We ran r2SCAN meta-GGA on La at the symmetric Σ7 [-111] tilt grain boundary on the (321) plane in bcc Mo (one solute atom per 0.93 nm²) (remark: this method missed its lab check) and found that its segregation energy from a substitutional site in bulk Mo (negative if bound) (most stable site) is -2.48 eV.